amorphous In-Zn oxide (In:Zn = 1:3), Zn atom (bonded to 4 O; 3.78 Å from the defect) at interstitial H (charge -1; as H on metal; nearest metals Zn at 1.7 Å, Zn at 1.7 Å, Zn at 2.6 Å, Zn at 2.6 Å and Zn at 2.7 Å) by r²SCAN (remark: not checked against measurements; a learned potential made the glass; usually not the lowest form at this charge; without the cell's charged background, about 0.2 eV higher per unit of positive charge; with the core hole its sign may differ) → ΔE_B(Zn 1s, initial state) with respect to the pristine-film Zn average -0.33 eV, initial-state zinc 1s core-electron binding energy minus that of the same atom without the defect -0.07 eV
low-density non-crystalline InGaZnO4 (mass density 5.24 g/cm³), Zn atom (bonded to 3 O; to 4 O without the defect; 3.34 Å from the defect) at an O vacancy holding one H (charge +1; as H on metal; the missing O was bonded to 1 In and 2 Zn; nearest metals In at 1.9 Å, Zn at 2.2 Å, Zn at 2.3 Å, Zn at 3.3 Å and In at 4.1 Å) by r²SCAN (remark: not checked against measurements; a learned potential made the glass; includes a lasting rearrangement of the glass; without the cell's charged background, about 0.2 eV higher per unit of positive charge; with the core hole its sign may differ) → ΔE_B(Zn 1s, initial state) with respect to the pristine-film Zn average 0.64 eV, initial-state zinc 1s core-electron binding energy minus that of the same atom without the defect 0.64 eV
amorphous gallium zinc oxide with an atomic Ga:Zn ratio of 1:5, Zn atom (bonded to 4 O; 3.73 Å from the defect) at an O vacancy (charge +2; the missing O was bonded to 4 Zn; nearest metals Zn at 2.3 Å, Zn at 2.7 Å, Zn at 2.8 Å, Zn at 3.4 Å and Zn at 3.7 Å) by r²SCAN (remark: not checked against measurements; a learned potential made the glass; without the cell's charged background, about 0.2 eV higher per unit of positive charge; with the core hole its sign may differ) → ΔE_B(Zn 1s, initial state) with respect to the pristine-film Zn average -0.14 eV, initial-state zinc 1s core-electron binding energy minus that of the same atom without the defect -0.10 eV